a Se vacancy near the interface of amorphous HfO2 on monolayer WSe2 (1.6 Å into the monolayer WSe2 from interface 1, at a site bonded to 3 W) was studied in TASK (remark: one site in one model; one charge is only metastable; the same calculation in HSE06 missed its lab check), where its E<sub>t</sub> − E<sub>V</sub> (-1/-2, ML WSe<sub>2</sub>) equals 1.68 eV.